Simulation summary

Within r²SCAN+rVV10, YIn(BO3)2 (R-3, rhombohedral) is found to have a net spin moment of 0.00 Bohr magnetons per atom.

the CuCdAlTe3 (301) surface (C222_1, orthorhombic) was studied in r²SCAN+rVV10, where its surface energy σ equals 0.51 J m⁻².

Within G0W0 with spin-orbit coupling, Hf3ZrO8 (P1) is found to have a theoretical electronic band gap of 6.17 eV.

the eta′-Cu6Sn5 (132) surface was studied in r2SCAN, where its surface energy σ equals 0.84 J m⁻².

K2Y4Cu4Se9 (C2/m, monoclinic) was studied in HSE06, where its theoretical electronic band gap equals 1.53 eV.

Within HSE06, Gd4Ga2O9 (P2_1/c, monoclinic) (remark: the magnetic order is undecided) is found to have a largest atomic magnetic moment of 6.87 Bohr magnetons, a magnetic polarization J of 0.00 T and a magnetic energy difference ΔE = E_other − EFM (lowest-energy other order) of -2 meV per magnetic atom.

Within r²SCAN+U, Ba24Mn7AlO40 (I-4m2, tetragonal) is found to have an E_f of -2.69 eV per atom.

Ge4SiS6 (Cc, monoclinic) was studied in r²SCAN+rVV10, where its net spin moment equals 0.00 Bohr magnetons per atom.

Within r2SCAN, Fe4Ni15Si (P4/mmm, tetragonal) is found to have a shear modulus of 107 GPa and a tensile modulus of 275 GPa.

Within r2SCAN, the (101) surface of LaPd (Cmcm) is found to have an electron work function of 2.82 eV.

Cu2ZnGeTeS3 (P1, triclinic) was studied in r²SCAN+rVV10, where its average volume per atom equals 20.2 Å³ per atom.

GeRu3O8 (Immm, orthorhombic) was studied in r2SCAN, where its elongation of the equilibrium crystal habit equals 1.01, its particle flatness (Wulff model) equals 1.433, its proportion of the equilibrium particle surface occupied by the dominant facet type equals 29 %, its area-weighted mean surface energy from the Wulff construction equals 1.44 J m⁻², its nanoparticle formation energy (size 5 nm) equals -1.199 eV per atom and its degree of sphericity of the equilibrium crystal habit equals 0.91.

Within HSE06, Mg2HgZnSe4 (I-42m) is found to have a theoretical smallest direct gap of 2.13 eV.

Within r2SCAN, NdPO4 (P6222) is found to have a density of 4.27 g/cm^3 and an energy relative to competing phases of 34 meV/atom. As measured, NdPO4 (monazite, P21/c) has a density of 5.43 g/cm³ (natural mineral, calculated from cell).

A neutral missing indium atom (v_{In}) in InTi4N3 (P6_3/mmc, hexagonal) was studied in r2SCAN, where its change in total supercell magnetisation on introducing a vacancy equals 0.00 Bohr magnetons.

CaYMg6 (Amm2, orthorhombic) was studied in r2SCAN, where its mean energy for a set of vacant lattice sites equals 1.17 eV.

HgGa4As4S (R3m, rhombohedral) was studied in r²SCAN+rVV10, where its shear modulus equals 40 GPa and its tensile modulus equals 101 GPa.

The (10-10) surface of TbCd3 (P63/mmc) was studied in r2SCAN, where its electron work function equals 4.04 eV.

the monoclinic Ga2S3 (010) surface was studied in band alignment in G0W0 (on r²SCAN's bands), where its G0W0 ionization potential equals 7.20 eV and its E_vac − E_CBM (G0W0, most stable face) equals 3.81 eV.

ZrTaC (Pnma) was studied in r2SCAN, where its net spin moment equals 0.00 Bohr magnetons per atom.

Within r2SCAN, Cs2SiS3 (C2/m, monoclinic) is found to have a net spin moment of 0.00 Bohr magnetons per atom.

Within r²SCAN+rVV10, Sc3AlC3 (Pmma) (face: (1 0 1)) is found to have a (101) surface energy (lowest-energy termination) of 1.43 J m⁻² and an electron work function ϕ of the (101) facet in its energetically favoured termination of 3.74 eV.

The (110) surface of bcc Fe (Im-3m) (slab: large) was studied in r2SCAN, where its COOH adsorption energy (r2SCAN) equals -1.93 eV, its HCOO adsorption energy (r2SCAN) equals -2.25 eV and its adsorption energy of COOH relative to that of HCOO at the r²SCAN level equals 0.316 eV.

Within r2SCAN, Pd3AgBe2 (P4/mmm) is found to have a shear modulus of 66 GPa and a tensile modulus of 175 GPa.